Calculated properties

r²SCAN+rVV10 run on Cs₂SnTe₄ [Pnma] finished: modulus of rigidity (G) = 10 GPa, E = 25 GPa
r2SCAN run on Th₂Si₃ [P6/mmm] finished: modulus of rigidity (G) = 66 GPa, E = 162 GPa
r²SCAN+rVV10 run on Sr₂TcO₄ [I4/mmm] finished: modulus of rigidity (G) = 79 GPa, E = 201 GPa
r2SCAN run on TiPd₂Be [P4/mmm] finished: modulus of rigidity (G) = 84 GPa, E = 217 GPa
r2SCAN run on CeRhSb [Pnma] finished: modulus of rigidity (G) = 38 GPa, E = 102 GPa
r²SCAN+rVV10 run on Sc₆O [R3̄] finished: modulus of rigidity (G) = 41 GPa, E = 104 GPa
r²SCAN+U run on Fe₅Cr(PO₄)₆ [P1] finished: modulus of rigidity (G) = 58 GPa, E = 150 GPa
r²SCAN+rVV10 run on Ag₂Te₂S [C2/m] finished: modulus of rigidity (G) = 8 GPa, E = 23 GPa
r2SCAN run on Pd₅Au₇ [C2/m] finished: modulus of rigidity (G) = 39 GPa, E = 108 GPa
r²SCAN+rVV10 run on ullmannite-type PdSbTe finished: modulus of rigidity (G) = 37 GPa, E = 99 GPa
r2SCAN run on Ca₇CoPt₂₄O₄₈ [Cmmm] finished: modulus of rigidity (G) = 74 GPa, E = 198 GPa
r2SCAN run on U2V2O11 [P21/c] finished: modulus of rigidity (G) = 21 GPa, E = 55 GPa
r²SCAN+rVV10 run on Sr₂VN₃ [C2/c] finished: modulus of rigidity (G) = 44 GPa, E = 114 GPa
r²SCAN+rVV10 run on ordered GeSe₀.₂S₀.₈ [C2/m] finished: modulus of rigidity (G) = 52 GPa, E = 123 GPa
r²SCAN+rVV10 run on Hf₃Te₄ [P6₃/m] finished: modulus of rigidity (G) = 33 GPa, E = 83 GPa
r2SCAN run on Li₂Mg₂Cu [R3̄m] finished: modulus of rigidity (G) = 23 GPa, E = 58 GPa
r2SCAN run on tetragonal TaNi₃ finished: modulus of rigidity (G) = 104 GPa, E = 274 GPa
r2SCAN run on 6H-CaAlSi [P6₃/mmc] finished: modulus of rigidity (G) = 44 GPa, E = 105 GPa
r2SCAN run on Nb₃Pd [Cmmm] finished: modulus of rigidity (G) = 60 GPa, E = 162 GPa
r2SCAN run on SrMgP₃O₂N₅ [P2₁/c] finished: modulus of rigidity (G) = 66 GPa, E = 165 GPa
r²SCAN+rVV10 run on Ag₃₂Sn₇OsSe₃₂ [Cm] finished: modulus of rigidity (G) = 10 GPa, E = 28 GPa
r²SCAN+rVV10 run on NaTaSb2 [R-3m] finished: modulus of rigidity (G) = 14 GPa, E = 38 GPa
r2SCAN run on FeSbSe [P21/c] finished: modulus of rigidity (G) = 94 GPa, E = 222 GPa
r2SCAN run on TiMo₈ [I4/mmm] finished: modulus of rigidity (G) = 114 GPa, E = 297 GPa